First-principles data

With r2SCAN+SOC, we obtain for the CaZnPb(10-10) surface (space group P63mc, No. 186) (12.2 Å film) a work function of 4.1 eV.
Calculations on Zr4NbC5 (space group R-3m) with WC yield a density of states within about 0.4 eV of the Fermi level of 0.237 states/eV per atom.
Calculations on Zr5P2S4 (space group R-3m, No. 166) with r2SCAN meta-GGA yield a density of states within about 0.4 eV of the Fermi level of 0.345 states/eV per atom.
Calculations on a neutral Si-on-Ag antisite defect (Si_Ag) in BaMg2AgSi (space group I4mm, No. 107) (25-atom cell) with vdW-DF-cx yield a density of states within about 0.4 eV of the Fermi level of 0.387 states/eV per atom.
Calculations on VIr2Te3Se3 (space group Cm) with r2SCAN meta-GGA yield a density of 8.668 g/cm³, a mean distance to the nearest neighbour of 2.548 Å, a lattice constant a of 19.32 Å, a lattice constant b of 3.915 Å, a lattice constant c of 5.347 Å and a β of the conventional cell of 91.08 °.
Calculations on a neutral N monovacancy (V_N) in HgC4N2H4Br2 (space group C2/m, No. 12) (26-atom cell) with r2SCAN+D3(BJ) yield a net spin moment of the cell of 1 μB and a largest spin moment on one atom of 0.121 μB.
Calculations on a H atom occupying an O lattice site (H_O) in Li2O (space group Fm-3m, No. 225) (1 in 16) with r2SCAN meta-GGA yield a substitution energy of 8.0 eV.
With GGA-PBEsol, we obtain for the (110) surface of Cs2RbGaF6 (space group Fm-3m) (6.5 Å film) a surface energy of 0.3 J/m2.
Calculations on Ga3Al2P2Sb3 (space group Cm, No. 8) with HSE06 hybrid DFT yield a calculated widest gap near the Fermi level of 1.177 eV and a calculated gap between filled and empty levels of 1.177 eV.
With HSE06+D3, we obtain for Li2H6S3O (space group Cm) a calculated band gap of 4.8 eV.
Calculations on the PrMn2Ge2(1 0 0) surface (space group I4/mmm, No. 139) (3.9 Å film) with GGA-PBEsol yield a mean distance to the nearest neighbour of 2.520 Å, a distance between the film's outermost nuclei of 2.554 Å and a shortest distance between two atoms of 2.394 Å.
With HSE06 hybrid DFT, we obtain for In4Hf2SnO12 (space group P1, No. 1) (remark: doubtful: it includes the strain energy of another functional's geometry) an energy of mixing from In4Sn3O12 and In4Hf3O12 in the P1 structure of 8.023 meV/atom.
With r2SCAN meta-GGA, we obtain for a Ba atom occupying a Sr lattice site (Ba_Sr) (8-fold site) in Sr3SiO5 (space group I4/mcm, No. 140) (1 in 12) a lattice constant a of 6.917 Å, a lattice constant c of 10.85 Å, a mean distance from the doped site to its 8 nearest neighbours of 2.727 Å and a change in volume per atom of 1.803 %.
With r2SCAN meta-GGA, we obtain for a Co atom occupying a Pd lattice site (Co_Pd) in ScPdAg (space group I4mm, No. 107) (1 in 9) a substitution energy of 1.6 eV.
Calculations on Co3Pd4Ni (space group P-6m2) with EAM (force field) yield an elastic constant C44 of 45.46 GPa and a Poisson's ratio (Hill average) of 0.357.
With r2SCAN meta-GGA, we obtain for the (0001) surface of Fe2Co2Ge (space group R-3m) (8.2 Å film) a density of states within about 0.2 eV of the Fermi level of 0.430 states/eV per atom, a spin polarisation near the Fermi level of -11.58 % and a largest spin moment on one atom of 3.125 μB.
Calculations on the YCo2AlC(1 0 0) surface (space group Cmcm, No. 63) (3.8 Å film) with HSE12s (remark: doubtful: it includes the strain energy of another functional's geometry) yield a surface energy of 2.0 J/m2.
Calculations on the HfTaC2(1 1 0) surface (space group P4/nmm, No. 129) (6.8 Å film) with MACE-MPA-0 (machine-learned potential) yield a surface energy of 2.0 J/m2.
With DFT-LDA, we obtain for a neutral Pt-on-Ge antisite (8-fold site) in Pt6Ge3Si (space group C2/m) (30-atom cell) a density of states within about 0.4 eV of the Fermi level of 0.350 states/eV per atom.
With PET-OMat-S (machine-learned potential), we obtain for Sc4PtAu2Zn (space group R-3m, No. 166) a formation energy of -0.8 eV/atom.
With PET-OMat-S (machine-learned potential), we obtain for Hf2ZrNbN3 (space group R3m, No. 160) a formation energy of -1.3 eV/atom.
Calculations on the Li2BaGeO4(1 0 0) surface (space group I-42m, No. 121) (13.4 Å film) with HISS+SOC yield a calculated smallest direct gap of 5.300 eV.
Calculations on the (11-20) surface of ZrAgAl (space group P-6m2) (4.5 Å film) with HSE06 hybrid DFT yield a density of states within about 0.2 eV of the Fermi level of 0.874 states/eV per atom.
With r2SCAN-L, we obtain for a Ta atom occupying a Nb lattice site (Ta_Nb) (next to 5 Nb and 3 W) in Nb4W3 (space group R-3m, No. 166) (1 in 16) a density of states within about 0.4 eV of the Fermi level of 0.883 states/eV per atom.